V<sub>3</sub>Ni<sub>2</sub> intermetallic [I4/mmm], +1% [001] uniaxial strain | BLYP | average volume per atom: 12.8 Å³/atom
zirconium titanium selenide ZrTiSe<sub>4</sub> [P2/m], -2% [010] uniaxial strain | rVV10 | a: 6.136 Å | b lattice parameter: 3.633 Å | lattice parameter c: 6.451 Å | calculated density: 5.253 g/cc | mean distance to the closest neighbouring atom: 2.621 Å | minimum distance from Se to its nearest neighbors: 2.598 Å
La3ZnIn2 [P4/mmm] | GGA-PBEsol | stiffness matrix element C33: 66.24 GPa | stiffness matrix element C44: 39.63 GPa | Poisson's ratio (Hill): 0.306 | isotropic aggregate V<sub>P</sub>: 3.431 km/s | polycrystalline transverse sound velocity: 1.812 km/s | Debye characteristic temperature from elastic data: 198.7 K
VFe<sub>3</sub> intermetallic [I4/mmm] | r²SCAN+SOC (remark: doubtful) | average DOS within approximately ±0.2 eV of the Fermi level: 0.444 states/eV per atom | largest on-site spin moment: 2.664 Bohr magnetons | magnitude of the largest atomic orbital magnetic moment: 0.049 Bohr magnetons